Calculated properties

formula  case  theory  remark  ΔE_seg of the lowest-energy segregation site vs. the most stable bulk Cu site (negative = favourable) [eV]
Ti segregated at the fcc Cu Σ5 (210)[001] symmetric tilt GB  1.17 solute atoms per nm²  DFT (r2SCAN)  this method missed its lab check  -0.39